DFT results

Q: What does PBEsol give for tetragonal YC2 (space group I4/mmm) (-2% biaxial strain in the (001) plane)?
A: The density of electronic states g(E) within roughly 0.2 eV on either side of the Fermi level is 0.250 states/eV per atom, the average band velocity magnitude at E$_{F}$ is 9.488 10⁵ m/s, the strain energy per atom is 10.06 meV/atom and the mean in-plane stress σ$_{∥}$ (positive = tensile) is -6.310 GPa.

Q: What does HSE06 give for ZrTaC (space group P2$_{1}$/m)?
A: The density of electronic states g(E) within roughly 0.2 eV on either side of the Fermi level is 0.495 states/eV per atom.

Q: What does SG4 give for ZrNb2C (space group Cmmm)?
A: The density of electronic states g(E) within roughly 0.2 eV on either side of the Fermi level is 0.593 states/eV per atom and the average band velocity magnitude at E$_{F}$ is 3.262 10⁵ m/s.

Q: What does r2SCAN give for Ti$_{3}$In (space group I4/mmm)?
A: The density of electronic states g(E) within roughly 0.2 eV on either side of the Fermi level is 0.799 states/eV per atom and the average band velocity magnitude at E$_{F}$ is 2.712 10⁵ m/s.

Q: What does WC give for HfAs (space group P4/nmm)?
A: The density of electronic states g(E) within roughly 0.2 eV on either side of the Fermi level is 0.446 states/eV per atom and the average band velocity magnitude at E$_{F}$ is 6.296 10⁵ m/s.

Task: estimate the rev-vdW-DF2 result for L12 Pt3Sn (space group Pm-3m) (-1% biaxial strain in the (001) plane).
Answer: density of electronic states g(E) within roughly 0.2 eV on either side of the Fermi level 0.320 states/eV per atom, average band velocity magnitude at E$_{F}$ 3.045 10⁵ m/s, strain energy per atom 2.426 meV/atom and mean in-plane stress σ$_{∥}$ (positive = tensile) -2.366 GPa

Q: What does HSE06 give for VZr$_{2}$CN$_{2}$ (space group Imm2)?
A: The density of electronic states g(E) within roughly 0.2 eV on either side of the Fermi level is 0.375 states/eV per atom.

Q: What does HSE06 give for ScAg (space group Cmcm)?
A: The density of electronic states g(E) within roughly 0.2 eV on either side of the Fermi level is 0.472 states/eV per atom and the average band velocity magnitude at E$_{F}$ is 3.468 10⁵ m/s.

Q: What does LAK give for Sc3RuAg2 (space group P4/mmm) (+2% uniaxial strain along [001])?
A: The density of electronic states g(E) within roughly 0.2 eV on either side of the Fermi level is 0.667 states/eV per atom, the strain energy per atom is 1.957 meV/atom and the uniaxial stress (+ tensile, − compressive) is 1.235 GPa.

Task: estimate the r2SCAN result for RuPb$_{4}$P$_{4}$ (space group P1).
Answer: density of electronic states g(E) within roughly 0.2 eV on either side of the Fermi level 0.185 states/eV per atom

Q: What does r2SCAN give for BaZnInGa$_{2}$ (space group Imm2)?
A: The density of electronic states g(E) within roughly 0.2 eV on either side of the Fermi level is 0.347 states/eV per atom, the Drude plasma energy ħω_p averaged over directions is 5.157 eV and the orientationally averaged ρλ figure of merit is 15.97 10⁻¹⁶ Ω m².

Task: estimate the HSEsol result for W$_{2}$Ta (space group Cmmm).
Answer: density of electronic states g(E) within roughly 0.2 eV on either side of the Fermi level 0.366 states/eV per atom

Task: estimate the rev-vdW-DF2 result for δ-AuSn (space group P63/mmc).
Answer: density of electronic states g(E) within roughly 0.2 eV on either side of the Fermi level 0.341 states/eV per atom and average band velocity magnitude at E$_{F}$ 11.39 10⁵ m/s

Q: What does PBEsol+D3(BJ)+SOC give for AgGa (space group P$\bar{6}$m2)?
A: The density of electronic states g(E) within roughly 0.2 eV on either side of the Fermi level is 0.274 states/eV per atom and the average band velocity magnitude at E$_{F}$ is 10.86 10⁵ m/s.

Task: estimate the r2SCAN+SOC result for BaCuZnGa$_{2}$ (space group I$\bar{4}$m2) (in the unit cell of BaAuZnGa$_{2}$).
Answer: density of electronic states g(E) within roughly 0.2 eV on either side of the Fermi level 0.592 states/eV per atom

Q: What does r2SCAN give for ScPt2Cd (space group I-4m2)?
A: The density of electronic states g(E) within roughly 0.2 eV on either side of the Fermi level is 0.335 states/eV per atom, the average band velocity magnitude at E$_{F}$ is 5.915 10⁵ m/s, the Drude plasma energy ħω_p averaged over directions is 4.644 eV, the unscreened plasma energy in the basal plane is 4.798 eV, the c-axis Drude plasma frequency is 4.322 eV and the orientationally averaged ρλ figure of merit is 15.59 10⁻¹⁶ Ω m².

Q: What does r2SCAN give for Zr2Te (space group P-3m1)?
A: The density of electronic states g(E) within roughly 0.2 eV on either side of the Fermi level is 0.396 states/eV per atom and the average band velocity magnitude at E$_{F}$ is 2.187 10⁵ m/s.

Q: What does HSE06 give for NiCu$_{2}$Sn (space group Amm2) (in the unit cell of AgCu$_{2}$Sn)?
A: The density of electronic states g(E) within roughly 0.2 eV on either side of the Fermi level is 0.374 states/eV per atom.

Task: estimate the HSE06 result for MoPt2-type VNi$_{2}$ (uniaxial [001] strain of +1%).
Answer: density of electronic states g(E) within roughly 0.2 eV on either side of the Fermi level 0.597 states/eV per atom, average band velocity magnitude at E$_{F}$ 5.018 10⁵ m/s, strain energy per atom 0.815 meV/atom and uniaxial stress (+ tensile, − compressive) 2.411 GPa

Task: estimate the PBEsol+SOC result for Sr$_{2}$Cu$_{3}$Ge (space group R$\bar{3}$m) (in the unit cell of Sr$_{2}$Pd$_{3}$Ge).
Answer: density of electronic states g(E) within roughly 0.2 eV on either side of the Fermi level 0.418 states/eV per atom

Task: estimate the MS-PBEl result for NbTiAl (space group Imma) (in the unit cell of NbVAl).
Answer: density of electronic states g(E) within roughly 0.2 eV on either side of the Fermi level 0.886 states/eV per atom

Task: estimate the LDA (VWN) result for HfSeTe (space group P3m1).
Answer: density of electronic states g(E) within roughly 0.2 eV on either side of the Fermi level 0.204 states/eV per atom and average band velocity magnitude at E$_{F}$ 3.501 10⁵ m/s

Task: estimate the r2SCAN result for CuSn$_{4}$ (space group Ccce) (uniaxial [010] strain of +2%, laterally clamped).
Answer: density of electronic states g(E) within roughly 0.2 eV on either side of the Fermi level 0.417 states/eV per atom and uniaxial stress (+ tensile, − compressive) 1.482 GPa

Q: What does HSE06 give for Ba$_{2}$AuCu (space group R3m) (uniaxial [1$\bar{1}$00] strain of -2.4%)?
A: The density of electronic states g(E) within roughly 0.2 eV on either side of the Fermi level is 0.516 states/eV per atom, the average band velocity magnitude at E$_{F}$ is 3.773 10⁵ m/s, the strain energy per atom is 2.587 meV/atom and the uniaxial stress (+ tensile, − compressive) is -0.823 GPa.

Task: estimate the LDA result for MoAu$_{2}$Cu (space group P4mm).
Answer: density of electronic states g(E) within roughly 0.2 eV on either side of the Fermi level 0.543 states/eV per atom

Task: estimate the mBEEF result for RbRaF$_{6}$ (space group Pm$\bar{3}$) (uniaxial [001] strain of +2%, laterally clamped).
Answer: density of electronic states g(E) within roughly 0.2 eV on either side of the Fermi level 1.445 states/eV per atom

Task: estimate the r2SCAN+SOC result for MgAu$_{2}$Al (space group P6$_{3}$/mmc).
Answer: density of electronic states g(E) within roughly 0.2 eV on either side of the Fermi level 0.201 states/eV per atom

Task: estimate the LDA (VWN) result for Zr$_{2}$Si$_{3}$ (space group Fdd2).
Answer: density of electronic states g(E) within roughly 0.2 eV on either side of the Fermi level 0.536 states/eV per atom

Task: estimate the HSE06 result for InLiSn (space group F$\bar{4}$3m).
Answer: density of electronic states g(E) within roughly 0.2 eV on either side of the Fermi level 0.388 states/eV per atom and average band velocity magnitude at E$_{F}$ 12.48 10⁵ m/s

Task: estimate the HSE06 result for CaNiCu$_{4}$ (space group P$\bar{6}$m2).
Answer: density of electronic states g(E) within roughly 0.2 eV on either side of the Fermi level 0.244 states/eV per atom

Task: estimate the AM05 result for Ti$_{2}$Bi (space group I4/mmm).
Answer: density of electronic states g(E) within roughly 0.2 eV on either side of the Fermi level 1.240 states/eV per atom

Q: What does r2SCAN give for Fe$_{2}$Pt$_{3}$ (space group I4/mmm) (in the unit cell of Fe$_{2}$Ni$_{3}$)?
A: The density of electronic states g(E) within roughly 0.2 eV on either side of the Fermi level is 0.511 states/eV per atom, the spin polarization P close to the Fermi level is -6.37 % and the highest spin moment of any atom is 2.821 Bohr magnetons.